compound & theory & remark & shortest bond from adsorbate B to surface Mo [Å] & shortest bond from adsorbate H to surface Mo [Å] & shortest bond from adsorbate Cl to surface Mo [Å] & B-H bond length within the adsorbate [Å] & B-Cl bond length within the adsorbate [Å] \\
\hline
BH$_2$Cl adsorbed on the Mo(321) surface & rev-vdW-DF2 & some starts fell apart, so it may be short-lived & 2.29 & 1.99 & 2.53 & 1.27 & 1.90 \\